r2SCAN+rVV10 predicts that P-3m1 SrMg2Sb2(0001) on I-42d CuGaSe2(110) has an ideal work of separation (W_sep) of 0.674 J m-2, a minimum distance across the interface d_min of 2.50 Å and an interfacial dipole shift of -1.32 eV.
r2SCAN+rVV10 with HSE06 band edges gives rhombohedral InF3(0001) on top of hexagonal MoTe2(0001) a VBM of InF3 relative to MoTe2 of -4.33 eV and a CBM of InF3 relative to MoTe2 of 0.903 eV.